## gaseous Sb(SMe)3, name: tris(methanethiolato)antimony
binary-encounter-Bethe (BEB) theory on G0W0 levels//ωB97X-D3(BJ) results
remark: this method missed its lab check
peak total electron-impact ionization cross section: 27.2 Å²

## Si(100)(2×1) with 0.5 ML NH$_2$ and 0.5 ML H paired on each dimer, with NH$_2$ confined to one side of the row, surface Si atom (bonded to H and 2 Si, and to C of the adsorbate; 1.6 Å below the adsorbate-free surface's top heavy atom) beside reacted HCOOH (inserted into a surface Si-Si bond), coverage 0.85 × 10¹⁴ cm⁻²
HSE06 ΔSCF on r2SCAN+rVV10 geometries results
remark: other products may be lower
core-level Si 2p3/2 binding energy (from the vacuum level of the adsorbate-free surface, calibrated to one measured line): 103.93 eV
core-level Si 2p3/2 binding-energy shift (relative to the substrate's own line): 0.58 eV

## monoclinic ZrO2 in P21/c, Cl on O's site next to F on O's site, charge -1, spin 1/2, on the O site with 3 Zr at a mean 2.09 Å and the O site with 3 Zr at a mean 2.09 Å, about C1 symmetry, nucleus: F with 3 Zr at 2.16 to 2.35 Å, part of the defect, 4.63 Å from the atom with the most spin
HSE06 results
remark: this charge is never the stable one; in a test radical the isotropic part was over 25% off the all-electron value
isotropic ¹⁹F hyperfine coupling a: 3.62 MHz
axial ¹⁹F hyperfine coupling b (A∥ = a + 2b): 1.47 MHz

## (110)-oriented CuCl surface, ligand transfer Cl* + Zn(C2H5)2 → C2H5* + ZnCl(C2H5), which hands C2H5 to a top Cu atom (originally bonded to 3 Cl), simulation cell with a 1.60 nm² cross-section parallel to the surface
HSE06-D3(BJ)//r2SCAN+rVV10 results
remark: r2SCAN+rVV10 missed its lab check on barriers; other bonds change too; the product has a lower form; the saddle may be that of another motion; the whole slab distorted, so it may not be the real surface
overall barrier (largest rise from any state to a later one, desorption included): 1.99 eV